First-principles data

An O atom (bonded to 1 In, 1 Ga and 1 Zn; 3.77 Å from the defect) at interstitial H (charge -1; as H on metal; nearest metals Zn at 1.6 Å, Ga at 2.0 Å, Zn at 2.2 Å, Zn at 2.8 Å and Ga at 2.9 Å) in a-InGaZnO$_4$ cooled at a rate of 3 × 10¹² K/s was studied in DFT (r2SCAN) (remark: such values missed their lab check; a learned potential made the glass; usually not the lowest form at this charge), where its quadrupole coupling C_Q of ¹⁷O equals 4.42 MHz and its field-gradient asymmetry η equals 0.43.